First-principles data

hybrid DFT (HSE06) run on AlIn4Sb5 (R3m, #160) finished: theoretical band gap = 0.6 eV
rVV10 run on NbPtS3Se (P3m1) (remark: without LO-TO splitting) finished: highest zone-center phonon frequency = 356 cm-1